Computed values

Calculations on Cd4Te3Se in Pmm2 with ensemble Monte Carlo (on r2SCAN's valleys corrected by HSE06) yield an electron drift velocity reduction from E_peak to 2E_peak of 32 %, a maximum of the electron velocity–field curve of 1.48 10⁷ cm/s, a field required for 90% of maximum electron velocity of 11 kV/cm, an electron drift mobility in the field direction from Monte Carlo simulation of 1300 cm2/V·s, a field strength at which the electron drift velocity vd peaks of 15 kV/cm and a mean electron energy ⟨E⟩ (F = 100 kV/cm) of 1.163 eV.

Calculations on MgZnS2 in P-4m2 with ensemble Monte Carlo (on r2SCAN's valleys corrected by HSE06) yield an electron drift velocity reduction from E_peak to 2E_peak of 25 %, a maximum of the electron velocity–field curve of 1.83 10⁷ cm/s, a field required for 90% of maximum electron velocity of 89 kV/cm, an electron drift mobility in the field direction from Monte Carlo simulation of 350 cm2/V·s, a field strength at which the electron drift velocity vd peaks of 120 kV/cm and a mean electron energy ⟨E⟩ (F = 100 kV/cm) of 0.200 eV.